Simulation summary

Y4ScTe5 in I4/m / r2SCAN+rVV10 / colour CIELAB (L*) 55 / colour CIELAB (a*) 23 / colour CIELAB (b*) 19 / colour CIELAB (C*) 29
In2Nb3TiC2 in P3m1 / DFT-r2SCAN / colour CIELAB (L*) 75 / colour CIELAB (a*) 0.00 / colour CIELAB (b*) -3 / colour CIELAB (C*) 3
RhMn2V in P4/mmm / DFT-r2SCAN / colour CIELAB (L*) 76 / colour CIELAB (a*) -1 / colour CIELAB (b*) -3 / colour CIELAB (C*) 3
Y3Au2In9 in Immm / DFT-r2SCAN / colour CIELAB (L*) 82 / colour CIELAB (a*) 2 / colour CIELAB (b*) -2 / colour CIELAB (C*) 3
Sn4Ba5 in C2/m / DFT-r2SCAN / colour CIELAB (L*) 72 / colour CIELAB (a*) -1 / colour CIELAB (b*) -1 / colour CIELAB (C*) 1
Al7Au2Sr3 in R-3m / DFT-r2SCAN / colour CIELAB (L*) 81 / colour CIELAB (a*) 1 / colour CIELAB (b*) 3 / colour CIELAB (C*) 3
BiSnIn4 in Pmmn / DFT-r2SCAN / colour CIELAB (L*) 93 / colour CIELAB (a*) 1 / colour CIELAB (b*) 0.00 / colour CIELAB (C*) 1
Ga2Pt3Y in P6/mmm / DFT-r2SCAN / colour CIELAB (L*) 80 / colour CIELAB (a*) -5 / colour CIELAB (b*) 10 / colour CIELAB (C*) 11
Ga2Sc6CO in Fm-3m / DFT-r2SCAN / colour CIELAB (L*) 76 / colour CIELAB (a*) 2 / colour CIELAB (b*) -1 / colour CIELAB (C*) 2
CaCu3Zn2 in P6/mmm / DFT-r2SCAN / colour CIELAB (L*) 88 / colour CIELAB (a*) 3 / colour CIELAB (b*) 12 / colour CIELAB (C*) 12
ZnNiY2 in Amm2 / DFT-r2SCAN / colour CIELAB (L*) 80 / colour CIELAB (a*) -1 / colour CIELAB (b*) 2 / colour CIELAB (C*) 2
AgPd4Ca5 in P4/mmm / DFT-r2SCAN / colour CIELAB (L*) 85 / colour CIELAB (a*) 3 / colour CIELAB (b*) 10 / colour CIELAB (C*) 10
Sc8C3OSe3 in R-3m / DFT-r2SCAN / colour CIELAB (L*) 65 / colour CIELAB (a*) -1 / colour CIELAB (b*) -2 / colour CIELAB (C*) 2
MoW4Nb5 in P4/mmm / DFT-r2SCAN / colour CIELAB (L*) 78 / colour CIELAB (a*) 2 / colour CIELAB (b*) 0.00 / colour CIELAB (C*) 2
IrNi2Sr in Pmmn / DFT-r2SCAN / colour CIELAB (L*) 78 / colour CIELAB (a*) 1 / colour CIELAB (b*) 2 / colour CIELAB (C*) 2
Cu4Hf3Si4 in Immm / DFT-r2SCAN / colour CIELAB (L*) 75 / colour CIELAB (a*) -1 / colour CIELAB (b*) 4 / colour CIELAB (C*) 4